| compound | space group | functional | DOS near E_F (about ±0.2 eV) [states/eV per atom] |
|---|---|---|---|
| trigonal Pt3Cd2Cu | P-3m1 | HISS | 0.390 |